formula & system & theory & remark & segregation energy from substitutional solution in bulk molybdenum (negative when the solute is bound) [eV] \\
\hline
Nb at the Σ3 (112)[1-10] symmetric tilt grain boundary in bcc Mo & substituting on the most open Mo site, one solute atom per 0.73 nm² & r2SCAN & this method missed its lab check & 0.04 \\